Crystal	Symmetry	Case	Method	Remark	Result
HfZrO4	Pc	Y on Zr's site next to Y on Zr's site, polar orthorhombic phase, Hf and Zr in alternate (001) planes, charge -1, spin 1/2, about C1 symmetry	HSE06	this charge is never the stable one	total net spin on hafnium atoms -0.03 electrons; total net spin on oxygen atoms 1.04 electrons; total net spin on yttrium atoms 0.00 electrons; total net spin on zirconium atoms -0.01 electrons
monoclinic hafnium dioxide	-	hafnium-site rhodium, q = 0, S = 1/2, approximately C1 symmetry	HSE06	-	total net spin on hafnium atoms 0.01 electrons; total net spin on oxygen atoms 0.24 electrons; total net spin on rhodium atoms 0.76 electrons
HfSiO4	I41/amd	Ti on Hf's site next to a vacancy of O, charge +1, spin 1/2, about Cs symmetry	DD-PBE0 on HSE06 geometries	-	total net spin on hafnium atoms 0.01 electrons; total net spin on oxygen atoms 0.07 electrons; total net spin on silicon atoms 0.00 electrons; total net spin on titanium atoms 0.92 electrons
alpha-quartz silicon dioxide	P3$_{2}$21	silicon-site hafnium next to oxygen-site sulfur, q = -1, S = 1/2, approximately C1 symmetry	DD-PBE0 on HSE06 geometries	this charge is never the stable one	total net spin on hafnium atoms 0.43 electrons; total net spin on oxygen atoms 0.24 electrons; total net spin on sulfur atoms 0.12 electrons; total net spin on silicon atoms 0.21 electrons